Computed values

At the HSE06 (partly with r2SCAN force constants) + T-matrix and Boltzmann transport level, a Mo_Al center in aluminum nitride (AlN) (isotropic average, +1 charge state, 2 unpaired spins, electron-phonon scattering not included) (remark: the same calculation in r2SCAN missed its lab check on dopants that give free carriers; the defect's scattering is probably a little low; leaves out scattering by the defect's spin or reorientation) shows a lattice heat conductivity for 1 × 10¹⁷ defects per cubic centimetre at 300 K of 338 W m-1 K-1, a lattice component of the thermal conductivity at 300 K with 1 × 10¹⁸ defects per cm³ of 325 W m-1 K-1, a lattice heat conductivity for 1 × 10¹⁹ defects per cubic centimeter at 300 K of 261 W m-1 K-1, a phonon thermal conductivity at 300 K and a defect density of 1 × 10²⁰ cm⁻³ of 133 W m-1 K-1 and a lattice thermal conductivity at 300 K for a defect concentration of 1 × 10²¹ cm⁻³ of 40.9 W m-1 K-1. According to PBEsol (partly with r2SCAN force constants) + T-matrix and Boltzmann transport, an Y_C center in 4H-silicon carbide (4H, C k site, +3 charge state, off-center Y, resembling a vacancy–interstitial pair, free-carrier scattering neglected, defect concentration 1×10²⁰ cm⁻³) (remark: the same calculation in r2SCAN missed its lab check on dopants that give free carriers; the defect's scattering is probably a little low; from a small supercell, whose images affect the defect strongly; sensitive to a small gap between the defect's levels) has a 300 K lattice thermal conductivity k⊥c of 113 W m-1 K-1 and a lattice contribution to the thermal conductivity in the c direction at 300 K of 113 W m-1 K-1. At the PBEsol (partly with r2SCAN force constants) + T-matrix and Boltzmann transport level, Li on Zn's site in ZnInGaO4 (space group R3m) (ordered model, charge -1, no free-carrier scattering, 1e20 defects/cm³, averaged over directions) (remark: the same calculation in r2SCAN missed its lab check on dopants that give free carriers; the real, disordered material conducts heat much less well) shows a κL (300 K, defect mass perturbation only) of 21.8 W m-1 K-1. At the PBEsol (partly with r2SCAN force constants) + T-matrix and Boltzmann transport level, a F_N center in gallium(III) nitride (GaN) (charge state 0, off-center F resembling a vacancy-interstitial pair, defect density 1e20 cm⁻³) (remark: the same calculation in r2SCAN missed its lab check) shows a 300 K lattice thermal conductivity k⊥c of 76.6 W m-1 K-1 and a lattice contribution to the thermal conductivity in the c direction at 300 K of 75.7 W m-1 K-1. According to HSE06 (partly with r2SCAN force constants) + T-matrix and Boltzmann transport, a H_i center in α-gallia (space group R-3c) (direction-averaged, q = +1, n_def = 1e20 cm⁻³, carrier-phonon scattering not included) (remark: the same calculation in r2SCAN missed its lab check on dopants that give free carriers; the defect's scattering is probably a little low) has a LTC at 300 K with a 20 nm boundary MFP of 5.42 W m-1 K-1, a LTC at 300 K with a 100 nm boundary MFP of 8.15 W m-1 K-1 and a LTC at 300 K with a 1000 nm boundary MFP of 11.8 W m-1 K-1. According to HSE06 (partly with r2SCAN force constants) + T-matrix and Boltzmann transport, a Zn_i center in boron nitride (BN) (space group F-43m) (charge state +2, free-carrier scattering neglected) (remark: the same calculation in r2SCAN missed its lab check on dopants that give free carriers; the defect's scattering is probably a little low; from a small supercell, whose images affect the defect strongly) has a lattice heat conductivity for 1 × 10¹⁷ defects per cubic centimetre at 300 K of 899 W m-1 K-1, a lattice component of the thermal conductivity at 300 K with 1 × 10¹⁸ defects per cm³ of 854 W m-1 K-1, a lattice heat conductivity for 1 × 10¹⁹ defects per cubic centimeter at 300 K of 650 W m-1 K-1 and a phonon thermal conductivity at 300 K and a defect density of 1 × 10²⁰ cm⁻³ of 271 W m-1 K-1. At the PBEsol (partly with r2SCAN force constants) + T-matrix and Boltzmann transport level, a Cu_i center in corundum (aluminium oxide) (q = +1, defect density 1×10²⁰ cm⁻³, without phonon-carrier scattering) (remark: the same calculation in r2SCAN missed its lab check on dopants that give free carriers; the defect's scattering is probably a little low; rough, as an atom is too loosely held to be harmonic) shows a 300 K lattice thermal conductivity k⊥c of 28.6 W m-1 K-1 and a lattice contribution to the thermal conductivity in the c direction at 300 K of 29.3 W m-1 K-1. According to r2SCAN + T-matrix and Boltzmann transport, a Sb_Si center in beta-silicon nitride (space group P63/m) (direction-averaged, q = +1, n_def = 1e20 cm⁻³, carrier-phonon scattering not included) (remark: this method missed its lab check on dopants that give free carriers; the defect's scattering is probably a little low; may not be converged in the phonon mesh; this method makes the pure crystal's conductivity far too high) has a LTC at 300 K with a 20 nm boundary MFP of 17.3 W m-1 K-1, a LTC at 300 K with a 100 nm boundary MFP of 30.5 W m-1 K-1 and a LTC at 300 K with a 1000 nm boundary MFP of 46.1 W m-1 K-1. At the PBEsol (partly with r2SCAN force constants) + T-matrix and Boltzmann transport level, a N_O center in rutile stannic oxide (space group P42/mnm) (charge state 0, 1 unpaired electron, defect density 1e20 cm⁻³, isotropic average) (remark: the same calculation in r2SCAN missed its lab check; leaves out scattering by the defect's spin or reorientation) shows a LTC at 300 K with a 20 nm boundary MFP of 10.6 W m-1 K-1, a LTC at 300 K with a 100 nm boundary MFP of 19.8 W m-1 K-1 and a LTC at 300 K with a 1000 nm boundary MFP of 30.2 W m-1 K-1. According to HSE06 (partly with r2SCAN force constants) + T-matrix and Boltzmann transport, a La_Ga center in gallium(III) phosphide (GaP) (neutral, defect concentration 1 × 10²⁰ cm⁻³) (remark: the same calculation in r2SCAN missed its lab check; from a small supercell, whose images affect the defect strongly) has a κL (300 K, defect mass perturbation only) of 50.8 W m-1 K-1 and a phonon thermal conductivity at 300 K with defect-induced force-constant changes but no mass difference of 31.5 W m-1 K-1. At the r2SCAN + T-matrix and Boltzmann transport level, a Fe_i center in cubic diamond (carbon) (charge state -2, free-carrier scattering neglected) (remark: this method missed its lab check on dopants that give free carriers; rough, as it's largely extrapolated to long waves) shows a lattice thermal conductivity at 300 K for a defect concentration of 1 × 10²¹ cm⁻³ of 135 W m-1 K-1. At the HSE06 (partly with r2SCAN force constants) + T-matrix and Boltzmann transport level, In on Be's site in wurtzite BeO (space group P63mc) (charge +1, no free-carrier scattering, 1e20 defects/cm³) (remark: the same calculation in r2SCAN missed its lab check on dopants that give free carriers; the defect's scattering is probably a little low; from a small supercell, whose images affect the defect strongly) shows a 300 K lattice thermal conductivity k⊥c of 153 W m-1 K-1 and a lattice contribution to the thermal conductivity in the c direction at 300 K of 161 W m-1 K-1.